First-principles data

compound & case & method & remark & result \\
\hline
reaction Ir(C2H4)2(acac)* → Ir(C2H4)2* + acac* on Ir(211) precovered with 7.7 NH per nm² & 1.82 nm² cell, acac: acetylacetonate & r2SCAN+rVV10//rev-vdW-DF2 & the same calculation in rev-vdW-DF2 missed its lab check on clean surfaces' barriers; the barrier may be far too high, as the path may not begin at the reactant's lowest pose; DFT didn't follow the whole path & intrinsic activation energy of the surface step, from the adsorbed reactant 0.70 eV; E$_{TS}$ − E(gas-phase reactant) -1.07 eV \\
splitting of chemisorbed Rh(C$_2$H$_4$) into a rhodium adatom and adsorbed C$_2$H$_4$ on Rh(100) & - & rev-vdW-DF2 & this method missed its lab check; an earlier saddle may be higher & intrinsic activation energy of the surface step, from the adsorbed reactant 0.37 eV \\